Calculations on scandium thiophosphate (ScPS4) (P4/nbm, #125) with r²SCAN+D4 yield a net magnetic moment of 0.00 μB/atom. Calculations on NiGaSi (F-43m, #216) with PBE yield a net magnetic moment of 0.00 μB/atom. Calculations on MgHfZr (P-3m1, #164) with r2SCAN yield a net magnetic moment of 0.00 μB/atom. With r²SCAN+rVV10, we obtain for barium titanium sulfide (BaTiS3) (P6_3mc, #186) a net magnetic moment of 0.00 μB/atom. With r²SCAN+rVV10, we obtain for HgCl4 (I4/m, #87) a net magnetic moment of 0.00 μB/atom. Calculations on Rb3PO4 (P213) with r2SCAN yield a net magnetic moment of 0.00 μB/atom. Calculations on tetragonal BaCu2S2 with PBE yield a net magnetic moment of 0.00 μB/atom. With r2SCAN, we obtain for Hf3HgB4 (P-6m2, #187) a net magnetic moment of 0.00 μB/atom. Calculations on hexagonal molybdenum ditelluride with optB86b-vdW yield a net magnetic moment of 0.00 μB/atom. Calculations on K2PtO3 (C2/m, #12) with r2SCAN yield a net magnetic moment of 0.00 μB/atom. With r2SCAN, we obtain for Ba5O4(O2) (I4mm) a net magnetic moment of 0.00 μB/atom. Calculations on LiMg2F5 (C2/m, #12) with r²SCAN+U yield a net magnetic moment of 0.00 μB/atom. With r2SCAN, we obtain for Pd3Ga (I4/mmm, #139) a net magnetic moment of 0.00 μB/atom. With r²SCAN+rVV10, we obtain for Hg2As3Cl (C2/c) a net magnetic moment of 0.00 μB/atom. With r2SCAN, we obtain for CaPt (Cmcm) a net magnetic moment of 0.00 μB/atom. With r2SCAN, we obtain for lithium metathiogermanate (Li2GeS3) (Imm2, #44) a net magnetic moment of 0.00 μB/atom.